Simulation summary

1. monoclinic KN2O2SF5 [P21/m, No. 11], Se-on-S substitution (Se(S)), sublattice concentration 1/4: evGW0@r2SCAN computed widest DOS gap near the Fermi level E_F 6.564 eV, computed electronic gap between occupied and empty levels 6.564 eV